formula & symmetry & case & method & volume per atom [Å³ per atom] \\
\hline
Hf2 O8 Si1 W1 & P3m1 & pressurized to 8 GPa & PET-OMat-S (machine-learned potential) & 24.4 \\
TlCrF$_5$ (thallium chromium fluoride) & Pmn2$_1$ & - & PBE+U & 16.4 \\